Simulation summary

[RPBE] alpha-lithium metaaluminate (space group R-3m) (remark: without LO-TO splitting): top optical phonon = 695 cm⁻¹
[PBE] Ge3Si (space group R3m), +3.6% shear strain between [0001] and [11-20] (remark: without LO-TO splitting): top optical phonon = 384 cm⁻¹
[PBEsol] bismuth oxytelluride (Bi2O2Te) (space group I4/mmm), using the Bi2O2Se cell parameters (remark: without LO-TO splitting): top optical phonon = 440 cm⁻¹
[PBE] Cs2RbBiF6 (space group Fm-3m), using the Cs2RbYF6 cell parameters (remark: without LO-TO splitting): top optical phonon = 464 cm⁻¹